Calculated properties

A neutral As interstitial in B₃Al₃P₅As (Pmm2, orthorhombic) (vs. pure elements, 24 atoms/cell) was studied in r²SCAN (remark: doubtful: it includes the strain energy of another functional's geometry), where its ΔEf equals 3.70 eV.